r2SCAN+U run on Cr0.25Ru0.75O2 [P42/mnm], random alloy finished: alloy formation energy relative to the end members = -6.3 meV atom⁻¹, interaction parameter of mixing Ω_mix = -0.100 eV per shared site, total spin moment per atom = 0.04 μB/atom, crystallographic density D_x = 6.45 g/cm^3, unit-cell volume increase over the Vegard value = 1.4 %
r2SCAN+rVV10 run on HgxMg1−xS (x = 0.491) [F-43m, no. 216], randomly mixed alloy finished: alloy formation energy relative to the end members = 6.2 meV atom⁻¹, interaction parameter of mixing Ω_mix = 0.049 eV per shared site, crystallographic density D_x = 4.96 g/cm^3, unit-cell volume increase over the Vegard value = -0.3 %
r2SCAN+U run on (VxAl1−x)2O3 (x = 0.75) [C2/c, no. 15], randomly mixed alloy finished: alloy formation energy relative to the end members = 27.4 meV atom⁻¹, interaction parameter of mixing Ω_mix = 0.365 eV per shared site, total spin moment per atom = 0.00 μB/atom, crystallographic density D_x = 4.70 g/cm^3, unit-cell volume increase over the Vegard value = 0.4 %
r2SCAN+U run on LaTixY1−xO3 (x = 0.125) [Pnma, no. 62], randomly mixed alloy finished: alloy formation energy relative to the end members = 11.8 meV atom⁻¹, interaction parameter of mixing Ω_mix = 0.540 eV per shared site, crystallographic density D_x = 6.01 g/cm^3, unit-cell volume increase over the Vegard value = 0.2 %
r²SCAN run on YMgZn1−xAlx (x = 0.524) [P-62m, no. 189], randomly mixed alloy finished: alloy formation energy relative to the end members = 6.6 meV atom⁻¹, interaction parameter of mixing Ω_mix = 0.079 eV per shared site, crystallographic density D_x = 3.78 g/cm^3, unit-cell volume increase over the Vegard value = -0.3 %
r2SCAN+U run on Sr2V0.5Mn0.5O4 [I4/mmm, no. 139], randomly mixed alloy finished: alloy formation energy relative to the end members = -7.1 meV atom⁻¹, interaction parameter of mixing Ω_mix = -0.198 eV per shared site, total spin moment per atom = 0.00 μB/atom, crystallographic density D_x = 5.25 g/cm^3, unit-cell volume increase over the Vegard value = 0.9 %
r2SCAN+rVV10 run on MoS0.233Te1.767 [P63/mmc], random alloy finished: alloy formation energy relative to the end members = 12.3 meV atom⁻¹, interaction parameter of mixing Ω_mix = 0.179 eV per shared site, crystallographic density D_x = 7.29 g/cm^3, unit-cell volume increase over the Vegard value = 1.2 %
r2SCAN+rVV10 run on In0.75Ga6.25Te10 [R32, no. 155], randomly mixed alloy finished: alloy formation energy relative to the end members = 2.4 meV atom⁻¹, interaction parameter of mixing Ω_mix = 0.061 eV per shared site, crystallographic density D_x = 5.49 g/cm^3, unit-cell volume increase over the Vegard value = 0.1 %